Computed values

Cd2STe [No. 31], under 0.5 GPa by SCAN+rVV10 → V/N 29.0 Å^3/atom
FeB-type TiSi [No. 62] by optB86b-vdW → V/N 14.8 Å^3/atom